Simulation summary

Calculations on a neutral Va_Ti center (site 2 of 2) in Ti3TaNb2Ru6 (P-3m1, no. 164) (36-atom cell, chemical potentials of the pure elements) with DFT-PBEsol yield a defect formation energy of 2.0 eV. Calculations on Ba2HfSe4 (P2_1/m, no. 11) with DFT-r2SCAN yield a volume of 34 Å³/atom. With DFT-PBEsol, we obtain for Mg5VO6 (C2/m) a largest spin moment on one atom of 2.287 μB. Calculations on the Ba4Mg3Ag(1 1 0) surface (P4/mmm, no. 123) (11.9 Å thin film) with HISS (remark: doubtful: it includes the strain energy of another functional's geometry) yield a surface energy of 0.4 J/m2. Calculations on a neutral As vacancy in CsZn4P2As (P4/mmm) (32-atom cell) with DFT-PBEsol (remark: doubtful: the moment doesn't fit the electron count, so bands are partly filled on this k-mesh) yield a net spin moment of the cell of 0.669 μB and a largest spin moment on one atom of 0.022 μB. Calculations on Rh2B (Pnnm) with DFT-r2SCAN yield an energy of formation of -0.3 eV/atom. Calculations on a Ti_Se center in TeSeO4 (Cc, no. 9) (1/4 substitution) with SCAN+rVV10 yield a substitution energy of -7.2 eV. Calculations on a neutral H_i center in Ca6AuAg (I4/mmm, no. 139) (32-atom cell, chemical potentials of the pure elements) with DFT (LDA) (remark: doubtful: it includes the strain energy of another functional's geometry) yield a defect formation energy of -1.0 eV. With DFT-r2SCAN, we obtain for a neutral Va_Ge center (next to 6 Pt and 1 Ru) in RuPt4NiGe4 (Amm2, no. 38) (supercell of 30 atoms) a mean outward shift of the defect site's first shell of neighbours of -0.059 Å and a largest shift of a host atom of 0.135 Å. With DFT-PBEsol, we obtain for NiRh3Ag2Cu6 (I4mm, no. 107) an energy of formation of 0.1 eV/atom. With DFT-PBEsol, we obtain for a neutral H_i center in cadmium diarsenide (P4_12_12, no. 92) (24-atom host supercell, As-rich regime) (remark: doubtful) a defect formation energy of 1.1 eV. Calculations on a neutral Va_Ca center (site 1 of 2) in Ca2ZrSnN4 (P2/m, no. 10) (supercell of 32 atoms) with DFT-HSE06 yield a computed widest gap near the Fermi level of 1.457 eV, a computed gap between filled and empty levels of 0.155 eV, a net spin moment of the cell of 2 μB and a largest spin moment on one atom of 0.398 μB. With DFT-PBEsol, we obtain for Au4Cu2ZrPbTe8 (Amm2) a computed band gap of 0.0 eV. With HSE03, we obtain for MgZn2SSe2 (I-4m2, no. 119) a computed smallest direct gap of 2.773 eV and a hole mass (harmonic mean over directions) of 0.400 m_e. With DFT-HSE06, we obtain for a S_Se center (next to 2 Hf and 1 Te) in a sheet of HfTeSe4 (1/24 substitution) (remark: doubtful: it includes the strain energy of another functional's geometry) a substitution energy of -0.2 eV. Calculations on an O_N center in Ga4NAs2Sb (I-4, no. 82) (1/4 substitution) with DFT-PBEsol yield a substitution energy of -1.7 eV.